Within HSE, cubic CuSi in F-43m, No. 216 is found to have a computed band gap of 0.00 eV.
hexagonal MnGa2Al6 in P-62m, No. 189 (P-62m ordering, 67% unlike pairs) was studied in HISS (remark: not the ground state; doubtful), where its computed band gap equals 0.00 eV.
Within DFT-LDA, cubic Nb3Pd in Pm-3n, No. 223 is found to have a density of states within about 0.2 eV of the Fermi level of 1.207 states/eV per atom.
Within GGA-PBEsol, tetragonal InSnBi in I4mm, No. 107 is found to have an energy of formation of 0.03 eV/atom.
Measurements on ZrO2 (phase not stated) find a band gap of 5.8 eV (gate oxide). ZrO2 in Pnma (at 3 GPa) was studied in HSE06@PBE, where its computed band gap equals 6.23 eV.
Within r²SCAN, monoclinic Ag2ZnAl2S5 in Cm, No. 8 is found to have a mean electron mass of 0.23 m_e.
tetragonal Ag5Au2 in I4/mmm, No. 139 (biaxially strained by +2% in the (100) plane) was studied in EAM (force field), where its energy relative to the unstrained cell equals 6.330 meV/atom and its mean in-plane stress, positive in tension equals 2.896 GPa.
Within HSE06+D3(BJ), triclinic C6H14N2Te10 in P-1, No. 2 is found to have a computed band gap of 1.53 eV.
In the lab, unstrained MgTe (β, wurtzite, P63mc) shows a band gap of 3.49 eV (direct). wurtzite MgTe (uniaxial [11-20] strain of -1.5%) was studied in HSE, where its computed band gap equals 3.27 eV.
Within r²SCAN, orthorhombic BaAu4Se3 in Cmcm, No. 63 is found to have a density of states within about 0.4 eV of the Fermi level of 0.215 states/eV per atom.
Within GGA-PBEsol, brannerite-type ZnV2O6 in C2/m (-2% uniaxial strain along [001]) is found to have a hole mass (harmonic mean over directions) of 1.220 m_e.
Within r²SCAN, orthorhombic PdSnS in Pca21, No. 29 is found to have a volume of 19.6 Å³/atom.
trigonal CsKGe2Bi2 in P3m1, No. 156 was studied in r²SCAN, where its energy of formation equals -0.24 eV/atom.
orthorhombic Sc3InAl2N6 in Amm2, No. 38 was studied in DSH, where its computed band gap equals 2.00 eV.
rhombohedral Hg2Mg3SSe4 in R3m, No. 160 (uniaxial [0001] strain of +1.6%) was studied in r²SCAN, where its computed smallest direct gap equals 0.512 eV.
Within GGA-PBEsol, hexagonal Y2HfTaZn12 in P-6m2, No. 187 is found to have an energy of formation of -0.19 eV/atom.
monoclinic In4BiAs2Sb in C2, No. 5 was studied in TM (remark: doubtful: it includes the strain energy of another functional's geometry), where its energy relative to the P-4m2 order equals 0.686 meV/atom.
Within TASK, rhombohedral BaAl2ZrO6 in R-3, No. 148 is found to have a median energy of the optical transitions of 12.13 eV.
Co4Ni3 in I4/mmm was studied in GGA-PBEsol (remark: without LO-TO splitting), where its top optical phonon equals 286 cm-1.
tetragonal Cr8N in P42/mnm, No. 136 was studied in r²SCAN, where its volume equals 10.8 Å³/atom.
rhombohedral Zn3Ga2Se6 in R3, No. 146 (biaxially strained by -2% in the (10-10) plane) was studied in DFT-LDA, where its computed smallest direct gap equals 1.164 eV.
Within AM05, Au2CuP in P4/mmm (remark: doubtful) is found to have a mean Fermi velocity of 6.927 10⁵ m/s.
monoclinic FeNiSe4 in P21/c, No. 14 was studied in HSE, where its net moment equals 0.33 μB/atom.
Pb3SnTe3S in Cm was studied in r²SCAN, where its mean electron mass equals 0.17 m_e.